Computed values

Task: estimate the RPBE on r2SCAN+rVV10 geometries result for one V atom on free-standing monolayer 1H-MoSe2 with a vacancy of one Mo and all its six Se neighbours (remark: not checked against measurements; the top is a crossing of two electronic states; the empty opening is metastable; a trap on the path costs more to leave; leaving the opening costs more; this method shows no barrier at that structure).
Answer: cross-layer diffusion barrier starting at the landing site -0.05 eV